We ran harmonic transition-state theory on RPBE//rev-vdW-DF2 on the reaction AlH3(N(CH3)3)* → AlH2(N(CH3)3)* + H* on Al/Ni-terminated NiAl(110) precovered with 3.0 Me-amd per nm² (1.64 nm² cell, Me-amd: N,N'-dimethylacetamidinate) (remark: getting through the layer probably has a higher barrier; may be too fast, as any rise to the separated fragments isn't counted) and found that its log10 of the unblocked reaction probability per gas-surface encounter at 300 °C (no blocking by the layer) is -28.1.
When the elementary step HCOOH* → HCOO* + H* on CO-covered Ir(111) with 7.8 preadsorbed CO per nm² (1.03 nm² cell) is calculated with harmonic transition-state theory on r2SCAN+rVV10//rev-vdW-DF2 (remark: the same calculation in rev-vdW-DF2 missed its lab check on clean surfaces' barriers; the layer rearranges into a higher form than its reference, and a lower one may exist; any barrier to entering the layer is left out), the log10 of the unblocked reaction probability per gas-surface encounter at 300 °C (no blocking by the layer) is -0.7.